transition-state theory on ωB97M-V//r2SCAN+rVV10 gives the reaction N-InMe2* + NH3 + NH3 → N-InMe(NH2)* + CH4 + NH3 (co-reactant's ligand exchange; following N-H* + InMe3 → N-InMe2* + CH4; the grafted In is bonded to one N and two NH2 of the surface) on β-Si3N4(0001) surface with 6.0 NH2/nm² and 6.0 NH/nm² (1.50 nm² supercell) (remark: r2SCAN+rVV10 missed its lab check on barriers) a log10 of the rate coefficient in s⁻¹ for crossing the barrier out of the adsorbed state at 100 °C of -5.4, a log10 of the rate coefficient in s⁻¹ for crossing the barrier out of the adsorbed state at 200 °C of -1.5, a log10 of the rate coefficient in s⁻¹ for crossing the barrier out of the adsorbed state at 300 °C of 1.0 and a log10 of the rate coefficient in s⁻¹ for crossing the barrier out of the adsorbed state at 400 °C of 2.8. r2SCAN+rVV10//rev-vdW-DF2 gives the reaction CHCHCHCHC* → CHCCHCHC* + H* on Ru(10-11) (remark: not checked against measurements) a reaction energy at infinite separation of the adsorbed species of -0.09 eV. PBEsol gives the nonpolar orthorhombic Pbcn polymorph of HfO2 at an Ca cation fraction of 3.12% and a compensating O-vacancy site fraction of 1.56% (zero pressure, one Hf31CaO63 SQS) (remark: not checked against measurements) an energy relative to the polar orthorhombic Pca2_1 phase of 81.2 meV per formula unit. transition-state theory on rev-vdW-DF2//r2SCAN+rVV10 gives the reaction O-[C3H9Si]* + Ru(EtCp)2 → O-Ru(EtCp)* + [C3H9Si]EtCp (Ru(EtCp)2 = bis(ethylcyclopentadienyl)ruthenium) at a full inhibitor layer of (diethylamino)trimethylsilane (bound by SiMe3(NEt2) + H* → SiC3H9* + C4H11N; 0.7 per nm²) on methylated a-SiO2 slab modeling SiOCH, bearing 2.8 Si-CH3 groups and 1.4 OH groups per nm² (cell footprint 1.45 nm², gas pressure set to 10 Pa) (remark: not checked against measurements; from a constrained structure, not a true saddle; one patch of a glass that a learned potential made; the slab may have a lower form; with estimated vibrations) a log10[k(250 °C)/s⁻¹] for the adsorbed precursor state reacting of -28.6.